First-principles data

monoclinic silver(I,III) oxide (+0.8% biaxial strain in the (001) plane) was studied in DFT (PBE), where its lattice parameter a equals 5.724 Å, its lattice constant b equals 3.785 Å, its c lattice constant equals 5.563 Å, its D_calc equals 7.124 g/cm3, its average nearest-neighbour interatomic distance equals 2.071 Å and its shortest Ag–neighbor distance in the first coordination shell equals 2.051 Å. As measured, unstrained AgO (P21/c) has a density of 7.4 g/cm³ (pycnometer).

Within LAK, a nanosheet of GaS (gallium(II) sulfide) is found to have a valence band maximum below the vacuum level of 6.49 eV.